## SbAsTe3 (space group C2/m, #12)
r2SCAN+rVV10 results
net magnetization: 0.00 Bohr magnetons per atom

## MnCo4Sn (space group F-43m)
DFT-r2SCAN results
net magnetization: 1.87 Bohr magnetons per atom

## Ca5Cd2O7 (space group R-3m)
r2SCAN+rVV10 results
net magnetization: 0.00 Bohr magnetons per atom

## TiMnCo (space group Cmcm, #63)
DFT-r2SCAN results
net magnetization: 1.06 Bohr magnetons per atom